Simulation summary

* Mg3Y3PtCoAl in P-6: PBEsol ΔH_f -0.41 eV/atom
* HfZrO4 in I41/a, +1% biaxial strain in the (001) plane: r2SCAN elastic strain energy 3.761 meV atom⁻¹, average in-plane normal stress (+ tensile, − compressive) 5.817 GPa